LaNiO$_3$ (R-3c) was studied in DFT (PBEsol), where its density of states within about 0.4 eV of the Fermi energy equals 0.390 states/eV per atom, its degree of spin polarisation around E$_F$ equals -11.41 % and its largest single-site spin moment (m$_{max}$) equals 0.202 Bohr magnetons.

NaZn2InS4 (Cm) was studied in DFT (PBEsol), where its cell volume per atom equals 22.2 Å3/atom.